According to PBEsol on HSE06 geometries, Ge on Ga's site next to a vacancy of Ga in wurtzite GaN (P63mc) (charge +1, spin 3/2, about C1 symmetry, nucleus: Ga with 4 N at 1.93 to 1.94 Å, 1.93 Å from the atom with the most spin) (remark: the ground state is unsure; the isotropic part lacks core polarization) has an isotropic ⁶⁹Ga hyperfine coupling a of -29.9 MHz and an axial ⁶⁹Ga hyperfine coupling b (A∥ = a + 2b) of -0.73 MHz.